Within HSE06, tetragonal Li₂EuSiSe₄ in I4̄2m is found to have a calculated Eg^dir of 2.52 eV.